Calculated properties

Calculations on an oxygen vacancy with H added, close to the interface between Al<sub>2</sub>O<sub>3</sub> and As-terminated GaAs(001) (interface 1 (upper GaAs(001), As-terminated, against Al<sub>2</sub>O<sub>3</sub>) + 1.8 Å into a-Al<sub>2</sub>O<sub>3</sub>) with r²SCAN (remark: one site in one model; the glass itself may hold the carrier; the same calculation in HSE06 missed its lab check) yield a thermodynamic charge-state transition energy (+1/-1) from the valence band top of GaAs of 0.09 eV.
Calculations on the vapor-phase ligand metathesis of MoO<sub>2</sub>(CH<sub>3</sub>)Br with Al(CH<sub>3</sub>)<sub>3</sub> giving MoO<sub>2</sub>(CH<sub>3</sub>)<sub>2</sub> and Al(CH<sub>3</sub>)<sub>2</sub>Br with PW6B95-D3(BJ)//ωB97X-D3(BJ) (remark: not checked against measurements) yield a 298 K reaction enthalpy of -25.8 kJ/mol.
With RPBE//r2SCAN+rVV10, we obtain for the removal of one surface atom as TiF4(g) on initially bare anatase TiO2(001), after adsorbing 10.9 HF per nm² (1.28 nm² cell) (remark: not checked against measurements; a rebuilt layer, which a real surface needn't reach; an upper bound; the starting surface has a lower form) a minimum removal energy over the sites sampled, any ligands coming from the surface of 0.97 eV.
With r²SCAN, we obtain for Hf on Ge's site next to a vacancy of Ge in α-quartz GeO2 in P3121 (charge 0, atom: Hf with 5 O at 1.94 to 2.74 Å, part of the defect) a ground-state Bader charge of Hf of 2.63 e.
Calculations on C at the Al position complexed with Y at the Al position in alpha-Al<sub>2</sub>O<sub>3</sub> (charge -1, C1 symmetry, local vibrational mode: the 2nd highest of 2 found about its light atoms) with PBEsol at r2SCAN's lattice (remark: its lab check passed, but had no case like this; the structure may be metastable in r2SCAN; may lie within the host's longitudinal optical band) yield a wave number within the harmonic approximation of 895 1/cm.
With a mean-field microkinetic model on RPBE//rev-vdW-DF2 (worse than guessing on published processes), we obtain for Rh deposition on an Rh(100) substrate by thermal ALD with sequential exposures to Rh(C5H7O2)(CO)<sub>2</sub> and H<sub>2</sub>O (doses: 10 Pa for 2 s then 100 Pa for 10 s, with 5 s purges, acac: acetylacetonate) (remark: this model missed its lab check; the model has no sink for the precursor's carbon, so any that stays limits growth; no sign that the precursor is stable; saturation is unsure, as dense layers rebuild the surface) an ALD window upper limit (scan range 50–400 °C) of 400 °C.
Calculations on a single adatom of Na on a one-layer-thick WS<sub>2</sub> sheet with HSE06//r2SCAN+rVV10 (remark: the same calculation in r2SCAN+rVV10 missed its lab check on barriers) yield an E<sub>d</sub> (hopping, easiest direction) of 0.073 eV.
With r2SCAN+rVV10, we obtain for one Ne atom in Zr<sub>2</sub>Al<sub>2</sub>O<sub>7</sub> in the amorphous state (at one cell's bottleneck, in a ring of 4 Al, 1 Zr and 5 O atoms, centred 0.91 Å from the nearest atom of the undisturbed glass, closest contact Ne to O 2.24 Å, at the transition state) (remark: a learned potential made the glass; bonds of the glass change) a Ne Bader charge of -0.06 e, a maximum displacement magnitude among the glass matrix atoms of 1.46 Å and a strain energy stored in the glass of 2.04 eV.
Calculations on SiH<sub>3</sub>CH<sub>3</sub> on F-covered, Si-terminated TiSi<sub>2</sub>(111) (C54 phase, F coverage 15.4 nm⁻²) (surface cell area 1.36 nm²) with r2SCAN+rVV10//rev-vdW-DF2 (remark: the same calculation in rev-vdW-DF2 missed its lab check on clean surfaces; the surface itself rearranges; the layer rearranges into a lower form than its reference; the layer has a lower arrangement that the search missed; may include a further rebuilding of the surface) yield a ΔE<sub>ads</sub> (negative for stable adsorption) of -0.27 eV.
Calculations on Nb at the Zr position complexed with Y at the Zr position in monoclinic ZrO<sub>2</sub> (charge +1, spin 1/2, about C1 symmetry, nucleus: O with 3 Zr at 2.07 to 2.19 Å, 2.68 Å from the atom with the most spin) with r2SCAN on HSE06 geometries yield a ¹⁷O quadrupole coupling constant of 1.15 MHz and an integrated spin magnetization in the atom's Voronoi volume of 0.086 electrons.
With r2SCAN ΔSCF on r2SCAN+rVV10 geometries, we obtain for a C atom (in C9H21O3Ti; bonded to H, O and 2 C; one of 3 alike) of the adsorbed product of the step O-H* + Ti(OiPr)4 → O-Ti(OiPr)3* + iPrOH on hydroxyl-terminated monoclinic HfO<sub>2</sub> (-111) (terminal OH: 2.3 nm⁻², bridging OH: 2.3 nm⁻², H<sub>2</sub>O: 2.3 nm⁻²) (0.76 nm⁻² coverage) (remark: its lab check passed, but had no case like this; the product may have lower forms) a binding energy E<sub>b</sub> of the carbon 1s level with respect to the vacuum level of the surface without adsorbates (calibrated to one measured line) of 291.05 eV.
With PBEsol ΔSCF on r2SCAN+rVV10 geometries, we obtain for an N atom (bonded to 2 C and Hf; N-C 1.45 to 1.46 Å, N-Hf 2.06 Å) of intact adsorbed Hf(NEtMe)4 on adsorbate-free Cu (111) facet (0.67 nm⁻² coverage) (remark: not checked against measurements; the hole is probably overscreened in this small cell; a charge-transfer final state, so the main line may lie higher) a core-level N 1s binding-energy shift (relative to N bonded to 2 C and Hf in gaseous Hf(NEtMe)4, after adding the adsorbate-free surface's work function) of 0.04 eV.
Calculations on Mn at the Al position in wurtzite AlN (charge +1, spin 3/2, about Cs symmetry, nucleus: N with 1 Mn at 1.87 Å and 3 Al at 1.93 to 1.95 Å, 1.87 Å from the atom with the most spin, mean of 2 alike) with r2SCAN on HSE06 geometries (remark: in a test radical the isotropic part was over 25% off the all-electron value) yield an isotropic part of the nitrogen-14 hyperfine tensor of -1.76 MHz and a ¹⁴N dipolar HFCC A<sub>dip</sub> (A∥ = A<sub>iso</sub> + 2A_dip) of -1.91 MHz.
With r2SCAN with half a core hole, we obtain for an O atom (of a hydroxyl; neighbours Ga at 1.87 Å (which has 4 O), In at 2.07 Å (6 O); H at 1.019 Å; 1.02 Å from the defect) at interstitial H (charge +1; as a hydroxyl; nearest metals Ga at 2.4 Å, In at 2.6 Å, In at 2.9 Å, In at 2.9 Å and In at 3.1 Å) in amorphous In-Ga-Zn oxide (In:Ga:Zn = 3:2:1) (1 eV broadening, energy scale calibrated to ZnO's measured peak) (remark: such values missed their lab check; a learned potential made the glass; includes a lasting rearrangement of the glass) a photon energy at which the O K-edge absorption cross section first reaches 0.25 Mb of 533.36 eV, an intensity-weighted mean energy of the O K-edge absorption (528–548 eV) of 540.40 eV, an O K-edge XANES peak energy (peak 1 of 3) of 536.0 eV, an energy of the 2nd of 3 peaks in the O K-edge XANES of 538.5 eV and an O K-edge photoabsorption peak location (no. 3 of 3) of 541.5 eV.
With transition-state theory with Eckart tunneling on r2SCAN-D4//ωB97X-D3(BJ), we obtain for the gas-phase protolysis Pt(MeCp)(CH3)3 + PH3 → Pt(CH3)3(PH2) + MeCpH (MeCpH: 1-methylcyclopentadiene) (remark: the same calculation in ωB97M-V missed its lab check on rates) a common logarithm of the high-pressure limiting rate coefficient in cm³ molecule⁻¹ s⁻¹ at 100 °C of -22.5, a common logarithm of the high-pressure limiting rate coefficient in cm³ molecule⁻¹ s⁻¹ at 200 °C of -20.3, a common logarithm of the high-pressure limiting rate coefficient in cm³ molecule⁻¹ s⁻¹ at 300 °C of -19.1 and a common logarithm of the high-pressure limiting rate coefficient in cm³ molecule⁻¹ s⁻¹ at 400 °C of -18.2.
With r²SCAN, we obtain for Be-Hf codoped zincblende AlN with 8.33% and 8.33% of the cations replaced, respectively (fully relaxed, single Al<sub>40</sub>Be<sub>4</sub>Hf<sub>4</sub>N<sub>48</sub> SQS) (remark: not checked against measurements) an a lattice parameter of 4.392 Å.